Simulation summary

In3Rh3Nb3Li2Na (Imm2, no. 44) | TM (remark: doubtful: it includes the strain energy of another functional's geometry) | formation energy from the elements -0.26 eV per atom
Ba2WO5 (Pnma) | PBEsol | formation energy from the elements -2.79 eV per atom
RuSn2 (I4/mcm) | HSE06 (remark: doubtful: it includes the strain energy of another functional's geometry) | formation energy from the elements -0.20 eV per atom
Sn6Au3Ni2Co (C2/m, no. 12) | MACE-MPA-0 (machine-learned potential) | formation energy from the elements -0.20 eV per atom
Al2Cu4Ag (I4/mmm, no. 139) | PET-OMat-S (machine-learned potential) | formation energy from the elements -0.14 eV per atom
ordered In0.25Al0.75As0.75Sb0.25 (P3m1, no. 156) | GAM (remark: doubtful: it includes the strain energy of another functional's geometry) | formation energy from the elements 0.21 eV per atom
GaAlSiO5 (Cmc21, no. 36) | HSE06 (remark: doubtful: it includes the strain energy of another functional's geometry) | formation energy from the elements -2.57 eV per atom
ordered Hf0.5Ti0.5GeSe4 (I-4, no. 82) | HSE06 (remark: doubtful: it includes the strain energy of another functional's geometry) | formation energy from the elements -0.59 eV per atom